DFT results

According to DFT-r2SCAN, neutral He_i in monoclinic NaAuSe2 (space group P2_1/c) (32-atom cell, chemical potentials of the pure elements) has an E_form of 0.76 eV. According to r²SCAN+SOC, tetragonal ScHf3Ir12 (space group P4/mmm) has an average DOS within approximately ±0.4 eV of the Fermi level of 0.784 states/eV per atom. According to DFT-r2SCAN, a (110)-oriented tetragonal Ti4WRu3 surface (space group P4/mmm) (film 6.5 angstroms in thickness) has a mean nearest-neighbour distance of 2.598 angstrom, a separation of the film's two opposite outermost atomic planes of 4.450 angstrom and a shortest interatomic contact of 2.530 angstrom. According to DFT-r2SCAN, a (110)-oriented tetragonal Hf5MnRh4 surface (space group P4/mmm) (film 6.8 angstroms in thickness) (remark: doubtful) has an average DOS within approximately ±0.2 eV of the Fermi level of 0.556 states/eV per atom and a spin polarization near EF of -16.58 %. At the DFT-r2SCAN level, hexagonal Hf4AuZnC2 (space group P-6m2) shows an average DOS within approximately ±0.4 eV of the Fermi level of 0.546 states/eV per atom. At the DFT-HSE06 level, the (110) surface of ZnAl (space group P4/mmm) (9.9 Å film) (remark: doubtful: it includes the strain energy of another functional's geometry) shows a specific surface energy of 0.96 J/m2. At the SG4 level, a thin film exposing the (100) face of AuCu2Zn (~8 Å thick, outermost Au replaced by Hg) (remark: doubtful) shows an average DOS within approximately ±0.2 eV of the Fermi level of 0.281 states/eV per atom. At the DFT-r2SCAN level, Ag_Cu in tetragonal Au2CuAlTe4 (space group I-42m) (1 in every 4 substituted) shows a ΔE_sub of 0.23 eV. At the DFT-HSE06 level, a (101)-oriented tetragonal RhIn2 surface (space group I4/mcm) (film 8.6 angstroms in thickness) (remark: doubtful: the cells may differ in a second way, such as a distortion that only some of them made, so their differences needn't come from the stated change) shows an average DOS within approximately ±0.2 eV of the Fermi level of 0.564 states/eV per atom. According to DFT-HSE06, a (100)-oriented monoclinic Sc4GeO8 surface (space group C2/m) (film 10.1 angstroms in thickness) has a theoretical bandgap energy of 5.69 eV. According to DFT-PBEsol, a thin film exposing the (010) face of TiNiCu2 (~8 Å thick, indexed on the ordered crystal's axes, outermost Cu replaced by Ag) has a WF of 4.36 eV. According to r²SCAN+rVV10, a 2D sheet of trigonal PbI2 (space group P3m1) (1-layer) has a heat of formation of -0.94 eV per atom.